Computed values

DD-PBE0 on HSE06 geometries predicts that a Ti vacancy defect (Vac_Ti) in rutile titanium dioxide (charge 0, spin 1, about C1 symmetry, nucleus: Ti with 6 O at 1.80 to 2.06 Å, 4.04 Å from the atom with the most spin) (remark: the state is in doubt) has an isotropic ⁴⁷Ti hyperfine coupling a of -0.37 MHz, an axial ⁴⁷Ti hyperfine coupling b (A∥ = a + 2b) of -0.11 MHz and a net spin on the atom (in its Voronoi cell) of 0.001 electrons.
r²SCAN+rVV10 gives a surface Ti atom (bonded to 5 N, and to F of the adsorbate; 0.1 Å below the adsorbate-free surface's top heavy atom; one of 2 alike) beside intact adsorbed CF3COOH on bare (100) face of TiN (surface coverage 0.86 nm⁻²) (remark: at best metastable, as a reacted form is lower) a shortest bond length Ti-N of 2.02 Å, a longest bond length Ti-N of 2.25 Å and a bond length Ti-F (to the adsorbate) of 2.50 Å.
transition-state theory on r²SCAN+rVV10 (no better than guessing on published processes) gives the initial uptake of dicarbonyl(cyclopentadienyl)(ethyl)ruthenium after the inhibitor (dimethylamino)trimethylsilane (100 Pa; a layer with a one-molecule gap in each cell wherever it stays, which leaves SiOCH with none) on bare Ru(0001) versus methylated amorphous SiO2 (a model of SiOCH), with 2.8 Si-CH3 and 1.4 OH per nm² (precursor at 10 Pa) (remark: this method missed its lab check on sticking probabilities; first steps on ideal surfaces, not a film's selectivity; one patch of a glass that a learned potential made; the slab may have a lower form; this approach missed its lab check on selectivity; uptake on Ru(0001) may be too high) a log10 of the uptake rate on Ru(0001) over that on SiOCH (150 °C) of 15.0, a log10 of the uptake rate on Ru(0001) over that on SiOCH (250 °C) of 12.3 and a log10 of the uptake rate on Ru(0001) over that on SiOCH (350 °C) of 10.4.
CCSD(T)//ωB97X-D3(BJ) gives the gas-phase dissociative ionization e⁻ + SnClI → SnCl + I⁺ + 2 e⁻ (remark: not checked against measurements) a thermochemical threshold energy at 0 K of 12.90 eV.
optB88-vdW//rev-vdW-DF2 gives TaF5* → TaF4* + F* on the Al-terminated Al3Ta(110) surface (remark: the same calculation in rev-vdW-DF2 missed its lab check) an activation barrier from the adsorbed reactant of 0.12 eV and an energy of the transition state relative to the gas-phase reactant of -2.22 eV.
r²SCAN-D4//PBE0-D3(BJ) gives the gas-phase reaction ScCl → Sc + Cl (remark: not checked against measurements; a ground state's spin is unsure) a bond dissociation enthalpy at 298 K of 481.0 kJ/mol.
transition-state theory on r²SCAN+rVV10 predicts that the reaction Si-H* + BuSH → Si-SBu* + H2 (BuSH = butanethiol) on β-Si3N4(0001) functionalized with Si-H (6.0 nm⁻²) and NH (6.0 nm⁻²) (at a gas pressure of 10 Pa, in a 1.50 nm² simulation cell) (remark: this method missed its lab check on sticking probabilities) has a log10 of the net rate per site in s⁻¹, ignoring competing reactions (150 °C) of -18.5, a log10 of the net rate per site in s⁻¹, ignoring competing reactions (250 °C) of -15.2, a log10 of the net rate per site in s⁻¹, ignoring competing reactions (350 °C) of -12.9 and a log10 of the net rate per site in s⁻¹, ignoring competing reactions (450 °C) of -11.2.
scalar-relativistic ωB97M-V gives an isolated pair of neutral Co and Rh atoms (lowest electronic state found, relative to the separate atoms) (remark: not checked against measurements) an interaction energy (1.3 Å apart) of 23.83 eV, an interaction energy (1.4 Å apart) of 13.77 eV, an interaction energy (1.5 Å apart) of 7.696 eV, an interaction energy (1.6 Å apart) of 4.002 eV, an interaction energy (1.8 Å apart) of -0.109 eV and an interaction energy (2 Å apart) of -1.322 eV.